Q: What does DFT (PBEsol) give for PtNi4Cu4 (I4/mmm)?
A: The electronic DOS in a window of about ±0.2 eV centered on the Fermi energy is 1.106 states/eV per atom.

Q: What does r2SCAN+SOC give for AgInSn$_{2}$ (P4/mmm)?
A: The electronic DOS in a window of about ±0.2 eV centered on the Fermi energy is 0.397 states/eV per atom and the ⟨v$_{F}$⟩ is 9.559 10⁵ m/s.

Q: What does mBEEF give for the (100) surface of ZrNbSb (Pnma) (14.7 Å slab)?
A: The electronic DOS in a window of about ±0.2 eV centered on the Fermi energy is 0.650 states/eV per atom.

Q: What does DFT (LDA) give for the (010) surface of Au3In2Bi (Cmcm) (11.5 Å film)?
A: The electronic DOS in a window of about ±0.2 eV centered on the Fermi energy is 0.396 states/eV per atom.

Task: estimate the DFT (r2SCAN) result for CoNi4Cu (P4/mmm).
Answer: electronic DOS in a window of about ±0.2 eV centered on the Fermi energy 1.099 states/eV per atom, electron spin polarization in an energy window around E$_{F}$ -74.56 %, Voigt–Reuss–Hill shear modulus 89.34 GPa, Young's modulus (Voigt–Reuss–Hill average) 234.7 GPa, C$_{11}$ 383.4 GPa and C$_{12}$ 88.54 GPa

Q: What does DFT (PBEsol) give for the (010) surface of Y$_{2}$Ni$_{2}$Ga (Immm) (7.9 Å slab)?
A: The electronic DOS in a window of about ±0.2 eV centered on the Fermi energy is 0.917 states/eV per atom.

Q: What does DFT (r2SCAN) give for the (10-11) surface of ZrCo6Si6 (P6/mmm) (3.7 Å film)?
A: The electronic DOS in a window of about ±0.2 eV centered on the Fermi energy is 0.934 states/eV per atom.

Task: estimate the hybrid DFT (HSE06) result for the (001) surface of Nb$_{2}$Co$_{7}$ (C2/m) (11.7 Å slab) (remark: doubtful: the cells may be in different spin or electronic states, so their differences needn't come from the stated change).
Answer: electronic DOS in a window of about ±0.2 eV centered on the Fermi energy 0.368 states/eV per atom and electron spin polarization in an energy window around E$_{F}$ 3.49 %

Q: What does DFT (PBEsol) give for the (001) surface of ScPd$_{4}$Au$_{5}$ (P-1) (6.1 Å slab)?
A: The electronic DOS in a window of about ±0.2 eV centered on the Fermi energy is 0.343 states/eV per atom.

Q: What does r2SCAN+SOC give for Ti$_{3}$MoPt (Cmcm)?
A: The electronic DOS in a window of about ±0.2 eV centered on the Fermi energy is 0.703 states/eV per atom.

Task: estimate the vdW-DF2 result for the (001) surface of MnCo2 (Cmcm) (5.8 Å film) (remark: doubtful).
Answer: electronic DOS in a window of about ±0.2 eV centered on the Fermi energy 1.618 states/eV per atom, electron spin polarization in an energy window around E$_{F}$ -11.15 % and maximum local spin moment 1.602 μ_B

Q: What does DFT (r2SCAN) give for the (10-10) surface of AuCuSn$_{2}$ (P-3m1) (11.0 Å slab)?
A: The electronic DOS in a window of about ±0.2 eV centered on the Fermi energy is 0.431 states/eV per atom.

Task: estimate the DFT (r2SCAN) result for the (010) surface of ZrGa$_{2}$ (Cmmm) (12.8 Å slab) (remark: doubtful: the k-mesh, or the interpolation on it, may be too coarse).
Answer: electronic DOS in a window of about ±0.2 eV centered on the Fermi energy 0.323 states/eV per atom

Task: estimate the r2SCAN+SOC result for the (11-20) surface of V$_{3}$Mo$_{2}$ (R-3m) (8.5 Å slab).
Answer: electronic DOS in a window of about ±0.2 eV centered on the Fermi energy 1.051 states/eV per atom

Task: estimate the DFT (r2SCAN) result for the (10-10) surface of ScAu5 (P-62m) (13.0 Å film).
Answer: electronic DOS in a window of about ±0.2 eV centered on the Fermi energy 0.434 states/eV per atom

Task: estimate the hybrid DFT (HSE06) result for Au$_{8}$Al (C2/m).
Answer: electronic DOS in a window of about ±0.2 eV centered on the Fermi energy 0.239 states/eV per atom